DFT results

| compound | symmetry | method | result |
|---|---|---|---|
| AuInSe₂ | No. 84 | r²SCAN+rVV10 | rigidity modulus 6.2 GPa; elastic modulus 16.5 GPa; Poisson's ratio 0.33; density 6.46 g/cm^3; bulk modulus −V(∂P/∂V) 15.7 GPa; Ranganathan–Ostoja-Starzewski anisotropy index 5.3 |
| FeCoIr | No. 107 | r2SCAN meta-GGA | formation energy from the elements -0.1 eV/atom |